Simulation summary

crystal  symmetry  case  theory  remark  formation energy [eV/atom]
ZrCd3  Pm-3m  -  LDA  doubtful: it includes the strain energy of another functional's geometry  -0.14
orthorhombic Y₃AlSe₂  Immm  -  r2SCAN+rVV10  doubtful: it includes the strain energy of another functional's geometry  -1.52
cubic LaYRhCu  F4̄3m  -  r2SCAN  -  -0.47
monoclinic AgAsO₃  C2/m  -  PBEsol  -  -0.91
monoclinic Zr₂NbTe₆  C2/m  -  LDA  doubtful: it includes the strain energy of another functional's geometry  -0.68
rhombohedral KInSbH  R3m  -  r2SCAN+D3(BJ)  -  -0.38
SnInS2Br  P21/m  sheet, 1 layer  SCAN  doubtful: it includes the strain energy of another functional's geometry  -0.67
tetragonal Mg₂Sc₂Pd₃Pt₉  I4/mmm  -  LDA  doubtful: it includes the strain energy of another functional's geometry  -0.80